Simulation summary

HSE06 hybrid DFT run on monoclinic HfO₂, Mg-Nb pair (Mg_Hf–Nb_Hf), charge 0, spin 1/2, about C1 symmetry, nucleus: Hf with 7 O at 2.03 to 2.23 Å, 2.17 Å from the atom with the most spin (remark: this charge is never the stable one; the isotropic part lacks core polarization) finished: isotropic ¹⁷⁷Hf hyperfine coupling a = -19.0 MHz, axial ¹⁷⁷Hf hyperfine coupling b (A∥ = a + 2b) = -0.84 MHz